When a surface Al atom (bonded to 3 N, and to C and Zn of the adsorbate; 1.7 Å below the adsorbate-free surface's top heavy atom; one of 2 alike) beside intact adsorbed ZnEt2 on AlN(0001), with three F for every four top Al atoms (coverage 1.00 per nm²) is calculated with r2SCAN ΔSCF on r2SCAN+rVV10 geometries (remark: its lab check passed, but had no case like this; the slab has an unscreened polarization field; at best metastable, as a reacted form is lower; a bond of the surface opens), the final-state (screening) part of the Al 2p3/2 shift (relative to the substrate's own line) is -0.01 eV. We ran transition-state theory with Eckart tunneling on r2SCAN-D4//ωB97X-D3(BJ) on gas-phase ligand exchange between MoCl4 and GeH4 to form MoHCl3 and GeH3Cl (remark: not checked against measurements) and found that its log10 of the rate constant in cm³ molecule⁻¹ s⁻¹ (100 °C, high-pressure limit) is -27.8, its log10 of the rate constant in cm³ molecule⁻¹ s⁻¹ (200 °C, high-pressure limit) is -24.7, its log10 of the rate constant in cm³ molecule⁻¹ s⁻¹ (300 °C, high-pressure limit) is -22.5 and its log10 of the rate constant in cm³ molecule⁻¹ s⁻¹ (400 °C, high-pressure limit) is -21.0. When the Sb_4 cluster on a 1T-SnS2 monolayer (lowest form found, unreacted with the surface) is calculated with rev-vdW-DF2 (remark: the same calculation in r2SCAN+rVV10 missed its lab check; a cluster changed between flat and heaped in this method; the flat form isn't level), the binding energy per atom against isolated adatoms (positive if bound) is 1.05 eV, the energy to detach one atom as an isolated adatom is 1.56 eV, the binding energy per atom against free atoms (positive if bound) is 2.56 eV and the energy to split into adsorbed clusters of 2 and 2 atoms is 2.38 eV. When Ru on Ti's site in rutile TiO2 (P42/mnm) (net spin 1 μB at charge +3 and 2 μB at charge +2) is calculated with HSE06 hybrid DFT (remark: depends on the cell's size; from an extrapolated curve; such values missed their lab check), the relaxation energy (charge +3, from the geometry of charge +2) is 0.74 eV and the Huang Rhys factor (charge +3, from the geometry of charge +2) is 17. When N on O's site near the interface of SiO2 on the polar faces of Al0.25Ga0.75N (2.1 Å into the amorphous SiO2 from interface 2, the N face, (000-1), of Al0.25Ga0.75N against SiO2, at a site bonded to 1 Ga + 1 Si) is calculated with HSE06 hybrid DFT (remark: one site in one model; this method missed its lab check), the transition level above valence band of amorphous SiO2 (+1/0) is 2.50 eV, the transition level below conduction band of amorphous SiO2 (+1/0) is 4.97 eV, the transition level above valence band of Al0.25Ga0.75N (0/-1) is 2.20 eV, the transition level below conduction band of Al0.25Ga0.75N (0/-1) is 1.52 eV, the transition level above valence band of amorphous SiO2 (0/-1) is 3.05 eV and the transition level below conduction band of amorphous SiO2 (0/-1) is 4.42 eV. We ran PBE0-D3(BJ) on r2SCAN+rVV10 geometries on the reaction Si-Si + NH3 → Si-NH2 + H-Si of one molecule with one Si-Si bond in amorphous silicon nitride with excess silicon and 13 at.% incorporated H (SiN:H, simulated as Si52N56H16) (at one 2.34 Å bond picked as typical, with the attacked Si bonded to 3 N and 1 Si, and the leaving Si to 2 N and 2 Si at angles of 98°, 118° and 121° to the bond) (remark: the glass is a bond-switching model) and found that its calculated gap of the cell at Γ (before the molecule comes) is 4.08 eV, its calculated gap of the cell at Γ (with the molecule beside it, before it reacts) is 4.15 eV and its calculated gap of the cell at Γ (in the product) is 4.10 eV. When Al2MgO4 (#227) (spinel structure, in tension along [110], other stresses relaxed) is calculated with DFT (PBEsol), the true tensile stress (at 1% tensile strain) is 2.57 GPa, the true tensile stress (at 2.5% tensile strain) is 6.17 GPa, the true tensile stress (at 5% tensile strain) is 11.5 GPa, the true tensile stress (at 7.5% tensile strain) is 15.9 GPa, the true tensile stress (at 10% tensile strain) is 19.3 GPa and the true tensile stress (at 12.5% tensile strain) is 21.4 GPa. When a surface Ta atom (bonded to 10 Ta, and to N of the adsorbate; level with the adsorbate-free surface's top heavy atom; one of 3 alike) beside the adsorbed product of the step NH2* → NH* + H* (earlier: NH2 is adsorbed alone) on adsorbate-free Ta (110) facet (coverage 0.81 per nm²) is calculated with r2SCAN on r2SCAN+rVV10 geometries (remark: the product may have lower forms), the Bader charge of Ta (ground state) is 0.35 e, the Bader charge of Ta (with the core hole, counting its charge) is -0.36 e and the range of the initial-state Ta 4f7/2 shifts over the like atoms (highest less lowest) is 0.14 eV. We ran LAK on r2SCAN geometries on a Zn atom (bonded to 4 O; 3.61 Å from the defect) at an O vacancy (charge +2; the missing O was bonded to 3 Ga; nearest metals Ga at 1.8 Å, Ga at 1.8 Å, Ga at 2.3 Å, Zn at 3.3 Å and Zn at 3.4 Å) in a-Ga-Zn-O (cation ratio Ga:Zn = 1:1) (remark: such values missed their lab check; a learned potential made the glass; includes a lasting rearrangement of the glass; the sign means little, as η is near 1) and found that its quadrupole coupling C_Q of ⁶⁷Zn is 21.9 MHz. We ran r2SCAN+rVV10 on the band of the O-H stretch of hydrogen-bonded OH bonded to Hf and Si (one mode per cell) at the reacting site after the step O-HfI3* + H → O-HfI2* + HI (earlier: HfI4 binds at O-H and loses I as HI) on α-cristobalite SiO2(101) surface with 4.9 single silanol groups per nm² (1.6 nm² cell) (remark: the product may have lower forms) and found that its mean length of the stretching bonds is 0.977 Å, its Cartesian force constant between the bond's two atoms (along the bond) is 43.1 eV/Å² and its hydrogen-bond length from H to O is 2.15 Å. We ran r2SCAN meta-GGA on a Zn atom (neighbours O at 1.92, 1.96 and 2.00 Å; H at 1.65 Å; nearest metal Zn at 2.62 Å; 1.65 Å from the defect) at an O vacancy holding one H (charge +1; as H on metal; the missing O was bonded to 1 Ga and 3 Zn; nearest metals Zn at 1.8 Å, Zn at 1.9 Å, Zn at 2.8 Å, Ga at 3.0 Å and Zn at 3.2 Å) in a-Ga-Zn-O (cation ratio Ga:Zn = 1:2) (remark: such values missed their lab check; a learned potential made the glass; includes a lasting rearrangement of the glass) and found that its quadrupole coupling C_Q of ⁶⁷Zn is 13.0 MHz and its field-gradient asymmetry η is 0.18. When the etch step (*N)2(*NH)SiF + HF(g) + NH3(g) → (*N)(*NH)SiF2 + *NH + NH3(g) (HF breaking the Si-N back bond (to *N), with NH3 as the proton's relay) on β-Si3N4(0001) with F and NH coverages of 6.0 and 6.0 nm⁻² (1.50 nm² cell) is calculated with r2SCAN+rVV10 (remark: not checked against measurements), the co-adsorption energy of both molecules before reaction (negative if bound) is -1.27 eV. We ran r2SCAN on PBEsol geometries on S substituting for Mo at a ⟨100⟩ edge dislocation in Mo (#229) (Burgers vector ⟨100⟩, line along ⟨011⟩, glide plane (011), one defect per 8.9 Å of line) (remark: this method missed its lab check in other metals) and found that its binding energy to the dislocation (positive if they attract) is 3.04 eV. We ran HSE06 on r2SCAN geometries on an O atom (bonded to 3 In; 2.57 Å from the defect) at an O vacancy holding two H (charge +2; as one H on metal and a hydroxyl; the missing O was bonded to 2 In and 2 Ga; nearest metals Ga at 1.8 Å, In at 2.4 Å, Ga at 2.4 Å, In at 2.4 Å and Ga at 3.4 Å) in amorphous In-Ga oxide (In:Ga = 3:1) (remark: such values missed their lab check; a learned potential made the glass) and found that its quadrupole coupling C_Q of ¹⁷O is 4.84 MHz. We ran LC-ωPBE-D3(BJ)/SMD//B3LYP-D4 with no outer waters on the aqueous conversion of [Cu(NO3)3]²⁻ (distorted trigonal planar, singlet, ligand bound by 3 O) to [Cu(NO3)3(H2O)]²⁻ (tetrahedral, singlet, ligand bound by 3 O) (balanced by liquid water; ligand, in any protonation state: nitrate) (remark: not checked against measurements) and found that its standard Gibbs energy change at 25 °C is 10.7 kJ/mol. When anatase TiO2 with 4 Sb for Ti and 1 Ti vacancy in 16 formula units (lowest arrangement found, stress-free, space group P1, the ideal anatase cell's axes a ≤ b) is calculated with r2SCAN+rVV10 (remark: not checked against measurements; includes local shifts around the defects), the mean polar displacement of Ti along a is 0.009 Å, the mean polar displacement of Ti along b is 0.007 Å, the mean polar displacement of Ti along c is 0.000 Å and the ionic polarization from formal charges is 1.4 μC/cm². When the reaction CH4(g) + H* → CH3* + H2(g) (exchange with a surface group; the two bonds swap partners) at a surface Si atom on H-saturated 3C-SiC(001) (2×1) surface (1.52 nm² cell) is calculated with r2SCAN+rVV10, the zero-point correction to the activation barrier (from the adsorbed state) is -0.07 eV, the zero-point correction to the transition-state energy (relative to the separated reactants) is -0.05 eV, the zero-point correction to the adsorption energy before reaction is 0.02 eV and the zero-point correction to the reaction energy (from the separated reactants to the separated products) is -0.16 eV. We ran r2SCAN+rVV10 on rev-vdW-DF2 geometries on an ordered monolayer of the thiol C12H26S (R-SH → RS* + ½ H2, R = dodecyl) on bare (001) face of tetragonal W2N adopting the β-Mo2N structure (5.46 molecules per nm², 1 per cell) (remark: not checked against measurements; the uncoated surface has a lower, rebuilt form) and found that its reaction energy per molecule (from the uncoated surface and the gas, negative if favourable) is -3.35 eV. We ran r2SCAN+rVV10 on the reaction F* + H* → HF(g) (recombinative desorption) at the two atoms of one dimer (Ge-F and Ge-H) on otherwise Cl-passivated Si(001)-(2 × 1) surface (2.36 nm² cell) and found that its zero-point correction to the activation barrier is -0.09 eV and its zero-point correction to the reaction energy (to the separated products) is -0.02 eV. When Si–N bond cleavage in Si(CH3)2(NH2)-NHSiH3 (SiCN cluster model) by HF with HCl in aqueous solution (3 further explicit waters, etchant at 1 mol/L, its parts already together, associative path) is calculated with ωB97M-V/SMD//B3LYP-D4 (remark: this method missed its lab check), the Gibbs energy of the reactant complex relative to the separated reactants (25 °C) is -46.5 kJ/mol, the Gibbs energy of the first transition state relative to the separated reactants (Si-F forms and 3 H transfers, 25 °C) is -12.6 kJ/mol, the Gibbs energy of the first intermediate relative to the separated reactants (adduct, 25 °C) is -39.6 kJ/mol, the Gibbs energy of the second intermediate relative to the separated reactants (adduct, 25 °C) is -79.6 kJ/mol and the Gibbs energy of the product complex relative to the separated reactants (25 °C) is -103.6 kJ/mol. When the reaction Hf-O + H2 → Hf-H + H-O of one molecule with one Hf-O bond in a-HfAl2O5 (at one 2 Å bond picked as typical, with the attacked Hf bonded to 7 O, and the leaving O to 1 Al and 2 Hf at angles of 103° and 121° to the bond) is calculated with r2SCAN+rVV10 (remark: a learned potential made the glass), the zero-point correction to the energy of the molecule beside the bond before it reacts (relative to the free gas and the empty glass) is 0.21 eV. We ran G0W0@ωB97X-D3(BJ)//ωB97X-D3(BJ) on gaseous MgCl(NHMe) (name: chloro(methylamido)magnesium) and found that its binding energy of occupied level 1 (counted from the highest, with levels of like energy grouped) is 8.6 eV. We ran r2SCAN meta-GGA on an H that isn't a hydroxyl's at an O vacancy holding one H (charge 0; with one electron trapped on metals) in a-InGaZnO4 cooled at a rate of 270 × 10¹² K/s (remark: not checked against measurements; a learned potential made the glass; such forms are almost never the stable ones; some sites may ionize in a larger cell; some sites aren't minima in HSE06; some sites have a separate and much higher structure than the next lower charge's) and found that its isotropic ¹H hyperfine coupling (mean over the 4 sites where it's bonded to 2 Zn) is 39 MHz. When a C atom (in C6H16HfN2; bonded to 3 H and N; C-N 1.47 Å) of the adsorbed product of the step O-H* + O-Hf(NEtMe)3* → (O)2Hf(NEtMe)2* + HNEtMe (earlier: Hf(NEtMe)4 binds at O-H and loses NEtMe as HNEtMe) on (-111)-oriented monoclinic HfO2 after surface hydroxylation (2.3 × 10¹⁴ terminal and 2.3 × 10¹⁴ bridging OH groups/cm²) (coverage 0.76 per nm²) is calculated with r2SCAN ΔSCF on r2SCAN+rVV10 geometries (remark: not checked against measurements; the product may have lower forms), the core-level C 1s binding-energy shift (relative to C bonded to 3 H and N in gaseous Hf(NEtMe)4, a mean over 4 such atoms) is -1.01 eV, the initial-state part of the C 1s shift (relative to C bonded to 3 H and N in gaseous Hf(NEtMe)4, a mean over 4 such atoms) is -0.05 eV and the final-state (screening) part of the C 1s shift (relative to C bonded to 3 H and N in gaseous Hf(NEtMe)4, a mean over 4 such atoms) is -0.96 eV.